Calculated properties

Task: estimate the r2SCAN+rVV10 result for F/c-TaN(100) (cubic phase) with 7.8 F atoms nm⁻² adsorbed on the originally clean surface (0.77 nm² surface cell) (remark: r2SCAN+rVV10's magnetism here may be an artefact; the starting surface has a lower form).
Answer: number of cleaved back bonds in the supercell 0.0

Task: estimate the r2SCAN+rVV10 result for initially bare amorphous InGaZnO4, after replacing 1.7 O per nm² by 2 F each (1.16 nm² cell) (remark: one patch of a glass that a learned potential made).
Answer: number of cleaved back bonds in the supercell 0.0

Q: What does r2SCAN+rVV10 give for a rearranged form of bare monoclinic HfO2(001), after replacing 2.8 O per nm² by S (1.05 nm² cell)?
A: The number of cleaved back bonds in the supercell is 0.0.

Q: What does r2SCAN+rVV10 give for N-adsorbed Cu(100) (θ = 15.8 N/nm², initially adsorbate-free surface) (1.01 nm² surface cell) (remark: a rebuilt layer, which a real surface needn't reach)?
A: The number of cleaved back bonds in the supercell is 56.

Q: What does r2SCAN+rVV10 give for fluorinated bixbyite In2O3(111) with 3.4 bridging F/nm², after substituting 2 F for each of 2.3 O/nm² (1.78 nm² surface cell) (remark: a rebuilt layer, which a real surface needn't reach)?
A: The number of cleaved back bonds in the supercell is 2.

Task: estimate the r2SCAN+rVV10 result for Cl-adsorbed Ag(111) (θ = 10.4 Cl/nm², initially adsorbate-free surface) (0.86 nm² surface cell) (remark: a rebuilt layer, which a real surface needn't reach).
Answer: number of cleaved back bonds in the supercell 35

Q: What does r2SCAN+rVV10 give for 4H-SiC(0001), with one H on each top Si atom, after replacing 12.2 H per nm² by F (0.98 nm² surface cell) (remark: a rebuilt layer, which a real surface needn't reach; on the hexagonally stacked one of this polytype's two terraces)?
A: The number of cleaved back bonds in the supercell is 12.

Task: estimate the r2SCAN+rVV10 result for I-adsorbed Ir(111) (θ = 3.9 I/nm², initially adsorbate-free surface) (0.76 nm² surface cell).
Answer: number of cleaved back bonds in the supercell 0.0

Q: What does r2SCAN+rVV10 give for initially bare Al(111), after adsorbing 1.2 Cl per nm² (0.83 nm² cell)?
A: The number of cleaved back bonds in the supercell is 0.0.

Q: What does r2SCAN+rVV10 give for Si0.5Ge0.5(100)-(2×1), with one H on each dimer atom, after replacing 0.8 H per nm² by F (1.23 nm² cell) (remark: one random arrangement of the alloy)?
A: The number of cleaved back bonds in the supercell is 0.0.

Q: What does r2SCAN+rVV10 give for Cl adsorbed on clean NiAl(110), coverage 17.3 nm⁻² (0.92 nm² surface cell) (remark: a rebuilt layer, which a real surface needn't reach)?
A: The number of cleaved back bonds in the supercell is 22.

Q: What does r2SCAN+rVV10 give for initially bare AlN(10-10), after adsorbing 2.2 HF per nm² (0.93 nm² cell)?
A: The number of cleaved back bonds in the supercell is 0.0.